Computed values

Task: estimate the r2SCAN + SOC result for positive charge carriers (holes) in monoclinic Ag$_{2}$CdSSe$_{3}$Si in Cm, No. 8 (remark: The undoped crystal's own electrons and holes change the coefficient by 10 μV/K or more up to 10¹⁸ per cm³ at 900 K, and the second set's often at heavier doping and lower temperature too. Those values hang on the gap, and on giving electrons and holes the same relaxation time. r2SCAN usually makes a gap too narrow. HSE06 gives these bands a gap of 1.51 eV).
Answer: Seebeck coefficient at 900 K (doping 1e+18 per cm³) 551 μV/K, Seebeck coefficient at 900 K (doping 1e+19 per cm³) 514 μV/K, Seebeck coefficient at 900 K (doping 1e+20 per cm³) 322 μV/K and Seebeck coefficient at 900 K (doping 1e+21 per cm³) 149 μV/K

Task: estimate the r2SCAN + SOC result for positive charge carriers (holes) in tetragonal ordered BeSn$_{0.5}$Ge$_{0.5}$P$_{2}$ in I$\bar{4}$, No. 82.
Answer: Seebeck coefficient at 900 K (doping 1e+18 per cm³) 647 μV/K, Seebeck coefficient at 900 K (doping 1e+19 per cm³) 457 μV/K, Seebeck coefficient at 900 K (doping 1e+20 per cm³) 267 μV/K and Seebeck coefficient at 900 K (doping 1e+21 per cm³) 112 μV/K

Task: estimate the HSE06 + SOC result for electrons in YAuO2 in R-3m.
Answer: Seebeck coefficient at 900 K (doping 1e+18 per cm³) -642 μV/K, Seebeck coefficient at 900 K (doping 1e+19 per cm³) -445 μV/K, Seebeck coefficient at 900 K (doping 1e+20 per cm³) -251 μV/K and Seebeck coefficient at 900 K (doping 1e+21 per cm³) -93 μV/K

Task: estimate the r2SCAN + SOC result for conduction-band electrons in orthorhombic MgN$_{2}$Sn.
Answer: Seebeck coefficient at 900 K (doping 1e+18 per cm³) -426 μV/K, Seebeck coefficient at 900 K (doping 1e+19 per cm³) -235 μV/K and Seebeck coefficient at 900 K (doping 1e+20 per cm³) -87 μV/K

Q: What does HSE06 + SOC give for electrons in LaInTe2 in Amm2?
A: The Seebeck coefficient at 900 K (doping 1e+18 per cm³) is -126 μV/K, the Seebeck coefficient at 900 K (doping 1e+19 per cm³) is -289 μV/K, the Seebeck coefficient at 900 K (doping 1e+20 per cm³) is -206 μV/K and the Seebeck coefficient at 900 K (doping 1e+21 per cm³) is -91 μV/K.

Q: What does HSE06 + SOC give for positive charge carriers (holes) in triclinic CaP$_{3}$ in P$\bar{1}$, No. 2?
A: The Seebeck coefficient at 900 K (doping 1e+18 per cm³) is -30 μV/K, the Seebeck coefficient at 900 K (doping 1e+19 per cm³) is 234 μV/K, the Seebeck coefficient at 900 K (doping 1e+20 per cm³) is 219 μV/K and the Seebeck coefficient at 900 K (doping 1e+21 per cm³) is 80 μV/K.

Q: What does HSE06 + SOC give for conduction-band electrons in tetragonal Ag$_{3}$AsSe$_{4}$ in I$\bar{4}$2m, No. 121?
A: The Seebeck coefficient at 900 K (doping 1e+18 per cm³) is -269 μV/K, the Seebeck coefficient at 900 K (doping 1e+19 per cm³) is -216 μV/K and the Seebeck coefficient at 900 K (doping 1e+20 per cm³) is -140 μV/K.

Q: What does r2SCAN + SOC give for conduction-band electrons in tetragonal ordered Ba$_{0.5}$Sr$_{0.5}$F$_{2}$ in I4$_{1}$/amd, No. 141?
A: The Seebeck coefficient at 900 K (doping 1e+18 per cm³) is -554 μV/K, the Seebeck coefficient at 900 K (doping 1e+19 per cm³) is -358 μV/K, the Seebeck coefficient at 900 K (doping 1e+20 per cm³) is -174 μV/K and the Seebeck coefficient at 900 K (doping 1e+21 per cm³) is -70 μV/K.

Q: What does HSE06 + SOC give for electrons in CsPbF3 in R3c?
A: The Seebeck coefficient at 900 K (doping 1e+18 per cm³) is -586 μV/K, the Seebeck coefficient at 900 K (doping 1e+19 per cm³) is -389 μV/K, the Seebeck coefficient at 900 K (doping 1e+20 per cm³) is -196 μV/K and the Seebeck coefficient at 900 K (doping 1e+21 per cm³) is -59 μV/K.

Q: What does r2SCAN + SOC give for positive charge carriers (holes) in monoclinic ClH$_{2}$O$_{2}$Tm in P2$_{1}$/m, No. 11?
A: The Seebeck coefficient at 900 K (doping 1e+18 per cm³) is 747 μV/K, the Seebeck coefficient at 900 K (doping 1e+19 per cm³) is 549 μV/K, the Seebeck coefficient at 900 K (doping 1e+20 per cm³) is 353 μV/K and the Seebeck coefficient at 900 K (doping 1e+21 per cm³) is 175 μV/K.

Q: What does r2SCAN + SOC give for electrons in Lu(OH)2Cl in P21/m?
A: The Seebeck coefficient at 900 K (doping 1e+18 per cm³) is -656 μV/K, the Seebeck coefficient at 900 K (doping 1e+19 per cm³) is -458 μV/K, the Seebeck coefficient at 900 K (doping 1e+20 per cm³) is -265 μV/K and the Seebeck coefficient at 900 K (doping 1e+21 per cm³) is -105 μV/K.

Q: What does r2SCAN + SOC give for conduction-band electrons in beta-MoSi$_{2}$ in P6$_{2}$22, No. 180 (remark: The undoped crystal's own electrons and holes change the coefficient by 10 μV/K or more up to 10¹⁹ per cm³ at 300 K, up to 10²⁰ at 600 K and up to 10²⁰ at 900 K, and the second set's often at heavier doping and lower temperature too. Those values, of which some even have their sign reversed, hang on the gap, and on giving electrons and holes the same relaxation time. HSE06 gives these bands a gap of 0.54 eV)?
A: The Seebeck coefficient at 900 K (doping 1e+18 per cm³) is 29 μV/K, the Seebeck coefficient at 900 K (doping 1e+19 per cm³) is 11 μV/K, the Seebeck coefficient at 900 K (doping 1e+20 per cm³) is -121 μV/K and the Seebeck coefficient at 900 K (doping 1e+21 per cm³) is -104 μV/K.

Task: estimate the r2SCAN + SOC result for conduction-band electrons in rhombohedral Cu$_{3}$Mg$_{2}$O$_{6}$Sb in R$\bar{3}$c, No. 167.
Answer: Seebeck coefficient at 900 K (doping 1e+18 per cm³) -585 μV/K, Seebeck coefficient at 900 K (doping 1e+19 per cm³) -389 μV/K, Seebeck coefficient at 900 K (doping 1e+20 per cm³) -200 μV/K and Seebeck coefficient at 900 K (doping 1e+21 per cm³) -58 μV/K

Task: estimate the HSE06 + SOC result for conduction-band electrons in monoclinic As$_{2}$Te$_{5}$ in C2/m, No. 12.
Answer: Seebeck coefficient at 900 K (doping 1e+18 per cm³) -16 μV/K, Seebeck coefficient at 900 K (doping 1e+19 per cm³) -25 μV/K, Seebeck coefficient at 900 K (doping 1e+20 per cm³) -94 μV/K and Seebeck coefficient at 900 K (doping 1e+21 per cm³) -68 μV/K

Q: What does r2SCAN + SOC give for electrons in HgP2 in Pna21?
A: The Seebeck coefficient at 900 K (doping 1e+18 per cm³) is -724 μV/K, the Seebeck coefficient at 900 K (doping 1e+19 per cm³) is -528 μV/K, the Seebeck coefficient at 900 K (doping 1e+20 per cm³) is -332 μV/K and the Seebeck coefficient at 900 K (doping 1e+21 per cm³) is -155 μV/K.

Task: estimate the HSE06 + SOC result for positive charge carriers (holes) in rhombohedral BaMo$_{2}$O$_{8}$Rb$_{2}$ in R$\bar{3}$m, No. 166 (remark: The holes are so heavy that they may hop rather than move in bands, which the calculation assumes).
Answer: Seebeck coefficient at 900 K (doping 1e+18 per cm³) 882 μV/K, Seebeck coefficient at 900 K (doping 1e+19 per cm³) 684 μV/K, Seebeck coefficient at 900 K (doping 1e+20 per cm³) 486 μV/K and Seebeck coefficient at 900 K (doping 1e+21 per cm³) 289 μV/K